ScSbTe3 (space group Pnma)
functional: HSE06+D3
magnetic moment per atom: 0.00 μ_B/atom

Sr7BeMn16F48 (space group Cm)
functional: HSE06 hybrid DFT
calculated band gap: 4.59 eV